Computed values

Crystal & System & Method & Remark & O 1s BE shift (initial state only) vs. mean O BE of the defect-free film [eV] & Change in the atom's initial-state O 1s binding energy on introducing the defect [eV] \\
\hline
amorphous Ga-Zn oxide (Ga:Zn = 1:5) & O atom (bonded to 1 Ga and 2 Zn; to 1 Ga and 3 Zn without the defect; 3.04 Å from the defect) at interstitial H (charge -1; as H on metal; nearest metals Zn at 1.7 Å, Zn at 2.0 Å, Zn at 2.2 Å, Zn at 3.0 Å and Ga at 3.2 Å) & r2SCAN & not checked against measurements; a learned potential made the glass; usually not the lowest form at this charge; without the cell's charged background, about 0.2 eV higher per unit of positive charge; with the core hole its sign may differ & -0.29 & -0.42 \\
amorphous InGaZnO4 of low density (5.24 g/cm³) & O atom (bonded to 2 In and 1 Ga; 2.18 Å from the defect) at an O vacancy (charge 0; the missing O was bonded to 1 In, 1 Ga and 1 Zn; nearest metals Ga at 1.4 Å, Zn at 1.8 Å, In at 2.2 Å, Zn at 3.0 Å and In at 3.5 Å) & r2SCAN & not checked against measurements; a learned potential made the glass; with the core hole its sign may differ & 0.03 & 0.10 \\
amorphous In-Ga-Zn-O (In:Ga:Zn = 1:3:6) & O atom (bonded to 3 Zn; 3.12 Å from the defect) at an O vacancy holding one H (charge +1; as H on metal; the missing O was bonded to 2 Ga and 2 Zn; nearest metals Ga at 1.9 Å, Zn at 2.1 Å, Zn at 2.5 Å, Ga at 3.0 Å and Zn at 3.1 Å) & r2SCAN & not checked against measurements; a learned potential made the glass; without the cell's charged background, about 0.2 eV higher per unit of positive charge; with the core hole its sign may differ & -0.89 & -0.03 \\
amorphous In-Ga-Zn-O (In:Ga:Zn = 3:2:1) & O atom (bonded to 2 In and 1 Ga; 2.96 Å from the defect) at an O vacancy (charge 0; the missing O was bonded to 2 In, 1 Ga and 1 Zn; nearest metals Zn at 1.7 Å, Ga at 1.7 Å, In at 2.6 Å, In at 3.0 Å and In at 3.7 Å) & r2SCAN & not checked against measurements; a learned potential made the glass; with the core hole its sign may differ & -0.34 & 0.00 \\
amorphous In-Ga-Zn-O (In:Ga:Zn = 4:2:3) & O atom (bonded to 2 In and 1 Ga; 2.79 Å from the defect) at interstitial H (charge -1; as H on metal; nearest metals In at 1.8 Å, Zn at 2.3 Å, In at 2.8 Å, Zn at 3.0 Å and Zn at 3.1 Å) & r2SCAN & not checked against measurements; a learned potential made the glass; usually not the lowest form at this charge; without the cell's charged background, about 0.2 eV higher per unit of positive charge; with the core hole its sign may differ & -0.11 & 0.10 \\
amorphous In-Ga-Zn oxide (In:Ga:Zn = 1:3:2) & O atom (bonded to 2 Ga and 1 Zn; 3.54 Å from the defect) at an O vacancy (charge 0; the missing O was bonded to 2 Ga and 1 Zn; nearest metals Ga at 1.5 Å, Ga at 1.8 Å, Zn at 2.7 Å, Ga at 3.4 Å and Zn at 3.5 Å) & r2SCAN & not checked against measurements; a learned potential made the glass; with the core hole its sign may differ & -0.15 & 0.21 \\
a-InZnO (In:Zn = 1:3) & O atom (neighbours Zn at 1.93 Å (which has 4 O), Zn at 2.08 Å (4 O), In at 2.13 Å (4 O), In at 2.48 Å (6 O); 1.81 Å from the defect) at an O vacancy (charge +2; the missing O was bonded to 4 In; nearest metals In at 2.2 Å, In at 2.5 Å, In at 2.6 Å, In at 2.6 Å and Zn at 2.9 Å) & r2SCAN & not checked against measurements; a learned potential made the glass; without the cell's charged background, about 0.2 eV higher per unit of positive charge; with the core hole its sign may differ & 1.06 & 0.84 \\
a-InZnO (In:Zn = 1:1) & O atom (bonded to 2 In and 2 Zn; 3.19 Å from the defect) at interstitial H (charge +1; as a hydroxyl; nearest metals In at 2.3 Å, Zn at 2.5 Å, In at 2.6 Å, In at 2.6 Å and In at 2.9 Å) & r2SCAN & not checked against measurements; a learned potential made the glass; without the cell's charged background, about 0.2 eV higher per unit of positive charge; with the core hole its sign may differ & 0.40 & 0.12 \\
a-InGaO (In:Ga = 1:2) & O atom (bonded to 2 In and 2 Ga; 3.21 Å from the defect) at interstitial H (charge -1; as a hydroxyl; nearest metals Ga at 2.3 Å, Ga at 2.5 Å, In at 2.7 Å, Ga at 2.9 Å and In at 3.1 Å) & r2SCAN & not checked against measurements; a learned potential made the glass; metals trap two of the electrons, and in HSE06 such forms are almost never as stable as charge +1; without the cell's charged background, about 0.2 eV higher per unit of positive charge; with the core hole its sign may differ & 0.16 & 0.20 \\
amorphous In-Ga-Zn-O (In:Ga:Zn = 3:1:1) & O atom (bonded to 3 In and 1 Ga; 2.49 Å from the defect) at an O vacancy (charge +2; the missing O was bonded to 3 In; nearest metals In at 2.2 Å, In at 2.2 Å, In at 2.7 Å, In at 3.4 Å and In at 3.6 Å) & r2SCAN & not checked against measurements; a learned potential made the glass; includes a lasting rearrangement of the glass; without the cell's charged background, about 0.2 eV higher per unit of positive charge; with the core hole its sign may differ & 0.52 & 0.22 \\
amorphous In-Ga-Zn-O (In:Ga:Zn = 1:1:2) & O atom (neighbours Ga at 1.84 Å (which has 4 O), Zn at 1.94 Å (4 O), Zn at 1.94 Å (4 O); 2.58 Å from the defect) at an O vacancy holding one H (charge -1; as H on metal; the missing O was bonded to 1 In and 2 Zn; nearest metals Zn at 1.9 Å, Zn at 2.3 Å, Zn at 2.9 Å, In at 2.9 Å and Zn at 3.3 Å) & r2SCAN & not checked against measurements; a learned potential made the glass; it may ionize in a larger cell; metals trap two of the electrons, and in HSE06 such forms are almost never as stable as charge +1; includes a lasting rearrangement of the glass; without the cell's charged background, about 0.2 eV higher per unit of positive charge; with the core hole its sign may differ & 0.48 & 0.55 \\
amorphous In-Ga-Zn-O (In:Ga:Zn = 3:1:2) & O atom (bonded to 1 In, 1 Ga and 2 Zn; 3.91 Å from the defect) at an O vacancy (charge 0; the missing O was bonded to 2 In, 1 Ga and 1 Zn; nearest metals Ga at 1.5 Å, In at 1.9 Å, Zn at 2.0 Å, In at 2.6 Å and Ga at 3.0 Å) & r2SCAN & not checked against measurements; a learned potential made the glass; with the core hole its sign may differ & 0.43 & 0.06 \\
amorphous In-Ga-Zn-O (In:Ga:Zn = 2:1:1) & O atom (of a hydroxyl; neighbours Ga at 1.92 Å (which has 5 O), Zn at 2.03 Å (5 O), In at 2.35 Å (4 O); H at 0.975 Å; 0.98 Å from the defect) at interstitial H (charge -1; as a hydroxyl; nearest metals Ga at 2.4 Å, Zn at 2.6 Å, Ga at 2.6 Å, Ga at 2.6 Å and In at 2.9 Å) & r2SCAN & not checked against measurements; a learned potential made the glass; the structure isn't a minimum in HSE06; metals trap two of the electrons, and in HSE06 such forms are almost never as stable as charge +1; includes a lasting rearrangement of the glass; without the cell's charged background, about 0.2 eV higher per unit of positive charge; with the core hole its sign may differ & 1.72 & 1.33 \\
amorphous In-Ga-Zn-O (In:Ga:Zn = 1:4:1) & O atom (bonded to 1 In, 2 Ga and 1 Zn; 3.00 Å from the defect) at an O vacancy (charge 0; the missing O was bonded to 1 In and 2 Ga; nearest metals Ga at 1.6 Å, Ga at 1.7 Å, In at 2.0 Å, Ga at 3.0 Å and Ga at 3.3 Å) & r2SCAN & not checked against measurements; a learned potential made the glass; with the core hole its sign may differ & 0.52 & -0.01 \\
amorphous In-Ga-Zn-O (In:Ga:Zn = 1:1:4) & O atom (bonded to 1 Ga and 3 Zn; 3.00 Å from the defect) at an O vacancy holding two H (charge 0; as two H on metals; the missing O was bonded to 1 Ga and 2 Zn; nearest metals Zn at 1.8 Å, Zn at 1.9 Å, Ga at 2.4 Å, Zn at 3.3 Å and Ga at 3.3 Å) & r2SCAN & not checked against measurements; a learned potential made the glass; with the core hole its sign may differ & -0.42 & -0.04 \\
amorphous In-Ga-Zn-O (In:Ga:Zn = 5:1:6) & O atom (bonded to 1 In and 3 Zn; 3.68 Å from the defect) at interstitial H (charge -1; as a hydroxyl; nearest metals Zn at 2.4 Å, Zn at 2.5 Å, In at 2.6 Å, In at 2.6 Å and In at 3.1 Å) & r2SCAN & not checked against measurements; a learned potential made the glass; it may ionize in a larger cell; metals trap two of the electrons, and in HSE06 such forms are almost never as stable as charge +1; includes a lasting rearrangement of the glass; without the cell's charged background, about 0.2 eV higher per unit of positive charge; with the core hole its sign may differ & 0.43 & 0.39 \\